With scalar-relativistic r²SCAN, we obtain for a pair of neutral Be and Lu atoms in vacuum (lowest electronic state found, head-on collision, vs. center-of-mass energy) (remark: not checked against measurements) a r_min at 1000 eV of 0.3813 Å and a r_min at 3000 eV of 0.2442 Å.